{"compound": "dissociative electron ionisation of isolated C₃F₆ to CF₃CFCF⁺ + F + 2e⁻ (cation rearranged)", "system": "parent molecule: hexafluoropropene", "method": "B2GP-PLYP-D3(BJ)//ωB97X-D3(BJ)", "remark": "this method's mean absolute error is over its lab check's limit", "Eth (thermochemical, 0 K) [eV]": 12.73}
{"compound": "gas-phase dissociative ionization e⁻ + TiPhCl3 → TiPhCl2⁺ (rearranged) + Cl + 2 e⁻", "method": "r²SCAN-D4//ωB97X-D3(BJ)", "remark": "not checked against measurements", "Eth (thermochemical, 0 K) [eV]": 11.68}
{"compound": "gas-phase dissociative ionization e⁻ + Nb(OEt)4 → Nb(OEt)3 + OEt⁺ (rearranged) + 2 e⁻", "method": "r²SCAN-D4//ωB97X-D3(BJ)", "remark": "not checked against measurements", "Eth (thermochemical, 0 K) [eV]": 10.38}
{"compound": "dissociative (e,2e) reaction of gas-phase ZnH(NiPr₂) leading to neutral Zn(NiPr₂) and the H⁺ ion", "method": "PBE0-D3(BJ)//ωB97X-D3(BJ)", "remark": "not checked against measurements", "Eth (thermochemical, 0 K) [eV]": 17.01}
{"compound": "gas-phase dissociative electron attachment e⁻ + Sn(hmds)2 → Sn(hmds) + hmds⁻", "system": "hmds: bis(trimethylsilyl)amido", "method": "B2GP-PLYP-D3(BJ)//ωB97X-D3(BJ)", "remark": "not checked against measurements", "Eth (thermochemical, 0 K) [eV]": 0.90}
{"compound": "gas-phase dissociative electron attachment e⁻ + thd → (CH3)3CCCHC(O)C(CH3)3 + O⁻", "system": "parent molecule: the neutral radical of the 2,2,6,6-tetramethyl-3,5-heptanedionato ligand", "method": "ωB97M-V//ωB97X-D3(BJ)", "remark": "not checked against measurements", "Eth (thermochemical, 0 K) [eV]": 3.94}
{"compound": "gas-phase dissociative electron attachment e⁻ + MeSH → CH2SH + H⁻", "system": "parent molecule: methanethiol", "method": "ωB97M-V//ωB97X-D3(BJ)", "remark": "not checked against measurements", "Eth (thermochemical, 0 K) [eV]": 3.25}
{"compound": "the gas-phase dissociative electron attachment e⁻ + HCHO → HCO⁻ + H", "method": "ωB97M-V//ωB97X-D3(BJ)", "remark": "not checked against measurements", "Eth (thermochemical, 0 K) [eV]": 3.36}
{"compound": "dissociative (e,2e) reaction of gas-phase MoF₂Cl₂ leading to neutral MoF₂Cl and the Cl⁺ ion", "method": "ωB97M-V//ωB97X-D3(BJ)", "remark": "not checked against measurements", "Eth (thermochemical, 0 K) [eV]": 16.26}
{"compound": "the gas-phase dissociative ionization e⁻ + SiMe3(OH) → SiMe3 + OH⁺ + 2 e⁻", "method": "r²SCAN-D4//ωB97X-D3(BJ)", "remark": "not checked against measurements", "Eth (thermochemical, 0 K) [eV]": 18.35}
{"compound": "the gas-phase dissociative ionization e⁻ + MoCpCl(CO)2 → MoCl(CO)2⁺ + Cp + 2 e⁻", "method": "B2GP-PLYP-D3(BJ)//ωB97X-D3(BJ)", "remark": "not checked against measurements; a ground state's spin is unsure", "Eth (thermochemical, 0 K) [eV]": 12.32}
{"compound": "F-loss channel forming CN⁻ in DEA to gaseous FCN", "system": "parent molecule: cyanogen fluoride", "method": "B2GP-PLYP-D3(BJ)//ωB97X-D3(BJ)", "remark": "not checked against measurements", "Eth (thermochemical, 0 K) [eV]": 1.35}
{"compound": "gas-phase dissociative electron attachment e⁻ + SiMe2(NCO) → SiMe2 + NCO⁻", "method": "PBE0-D3(BJ)//ωB97X-D3(BJ)", "remark": "not checked against measurements", "Eth (thermochemical, 0 K) [eV]": 0.84}
{"compound": "dissociative (e,2e) reaction of gas-phase CF₃CH₂CH₃ leading to neutral CH₃CHCF₃ and the H⁺ ion", "system": "parent molecule: 1,1,1-trifluoropropane", "method": "B2GP-PLYP-D3(BJ)//ωB97X-D3(BJ)", "remark": "this method's mean absolute error is over its lab check's limit", "Eth (thermochemical, 0 K) [eV]": 17.78}
{"compound": "the gas-phase dissociative ionization e⁻ + TiCl3(acac) → TiCl2(acac) + Cl⁺ + 2 e⁻", "system": "acac: acetylacetonato", "method": "B2GP-PLYP-D3(BJ)//ωB97X-D3(BJ)", "remark": "not checked against measurements", "Eth (thermochemical, 0 K) [eV]": 16.14}
{"compound": "the gas-phase ion-pair formation e⁻ + Hf(NH2)(NMe2)2 → Hf(NH2)(NMe2)⁺ + NMe2⁻ + e⁻", "method": "r²SCAN-D4//ωB97X-D3(BJ)", "remark": "not checked against measurements", "Eth (thermochemical, 0 K) [eV]": 9.29}
{"compound": "ion-pair production in the gas phase (e + AlH(OH) → AlH⁺ + OH⁻ + e)", "method": "ωB97M-V//ωB97X-D3(BJ)", "remark": "not checked against measurements", "Eth (thermochemical, 0 K) [eV]": 10.36}
{"compound": "MgBr⁺ + NH₂ + 2e⁻ channel in electron ionization of gas-phase MgBr(NH₂)", "method": "ωB97M-V//ωB97X-D3(BJ)", "remark": "not checked against measurements", "Eth (thermochemical, 0 K) [eV]": 11.12}
{"compound": "gas-phase dissociative electron attachment e⁻ + Ge(OH)(OtBu) → Ge(OtBu) + OH⁻", "method": "PBE0-D3(BJ)//ωB97X-D3(BJ)", "remark": "not checked against measurements", "Eth (thermochemical, 0 K) [eV]": 2.79}
{"compound": "ion-pair production in the gas phase (e + C(OH)₂ → C(OH)⁺ + OH⁻ + e)", "method": "CCSD(T)//ωB97X-D3(BJ)", "remark": "not checked against measurements", "Eth (thermochemical, 0 K) [eV]": 10.80}
{"compound": "gas-phase dissociative electron attachment e⁻ + AlCl2(hfac) → AlCl(hfac) + Cl⁻", "system": "hfac: hexafluoroacetylacetonato", "method": "PBE0-D3(BJ)//ωB97X-D3(BJ)", "remark": "not checked against measurements", "Eth (thermochemical, 0 K) [eV]": 0.93}
{"compound": "electron-induced heterolytic cleavage P(O)H₂ → P(O)H⁺ + H⁻ in the gas phase", "method": "B2GP-PLYP-D3(BJ)//ωB97X-D3(BJ)", "remark": "not checked against measurements", "Eth (thermochemical, 0 K) [eV]": 11.85}
{"compound": "gas-phase dissociative ionization e⁻ + Cu(vtms) → Cu + SiMe3(vinyl)⁺ + 2 e⁻", "system": "vtms: vinyltrimethylsilane", "method": "PBE0-D3(BJ)//ωB97X-D3(BJ)", "remark": "not checked against measurements", "Eth (thermochemical, 0 K) [eV]": 9.30}
{"compound": "gas-phase dissociative ionization e⁻ + TeEtCl → TeEt + Cl⁺ + 2 e⁻", "method": "ωB97M-V//ωB97X-D3(BJ)", "remark": "not checked against measurements", "Eth (thermochemical, 0 K) [eV]": 15.64}
{"compound": "gas-phase ion-pair formation e⁻ + SiCl4(PMe3) → SiCl4⁻ + PMe3⁺ + e⁻", "method": "B2GP-PLYP-D3(BJ)//ωB97X-D3(BJ)", "remark": "not checked against measurements", "Eth (thermochemical, 0 K) [eV]": 7.27}
{"compound": "NCO⁻ formation from GeCl₃(NCO) by gas-phase DEA with loss of neutral GeCl₃", "method": "ωB97M-V//ωB97X-D3(BJ)", "remark": "not checked against measurements", "Eth (thermochemical, 0 K) [eV]": 0.37}
{"compound": "Ag(C₂H₄)⁺ + Cl + 2e⁻ channel in electron ionization of gaseous AgCl(C₂H₄)", "method": "PBE0-D3(BJ)//ωB97X-D3(BJ)", "remark": "not checked against measurements", "Eth (thermochemical, 0 K) [eV]": 10.25}
{"compound": "gas-phase dissociative ionization e⁻ + BH(OiPr) → B(OiPr)⁺ + H + 2 e⁻", "method": "B2GP-PLYP-D3(BJ)//ωB97X-D3(BJ)", "remark": "not checked against measurements", "Eth (thermochemical, 0 K) [eV]": 10.79}
{"compound": "gas-phase dissociative ionization e⁻ + GaMe2(iBu) → GaMe(iBu)⁺ + CH3 + 2 e⁻", "method": "r²SCAN-D4//ωB97X-D3(BJ)", "remark": "not checked against measurements", "Eth (thermochemical, 0 K) [eV]": 8.68}
{"compound": "gas-phase dissociative ionization e⁻ + AlMe(vinyl) → Al(vinyl) + CH3⁺ + 2 e⁻", "method": "B2GP-PLYP-D3(BJ)//ωB97X-D3(BJ)", "remark": "not checked against measurements", "Eth (thermochemical, 0 K) [eV]": 11.62}
{"compound": "gas-phase ion-pair formation e⁻ + ZnMe(OtBu) → ZnMe⁻ + OtBu⁺ (rearranged) + e⁻", "method": "ωB97M-V//ωB97X-D3(BJ)", "remark": "not checked against measurements", "Eth (thermochemical, 0 K) [eV]": 8.85}
{"compound": "the gas-phase dissociative electron attachment e⁻ + [TaCl5]2 → TaCl5⁻ + TaCl5", "method": "PBE0-D3(BJ)//ωB97X-D3(BJ)", "remark": "not checked against measurements", "Eth (thermochemical, 0 K) [eV]": -1.79}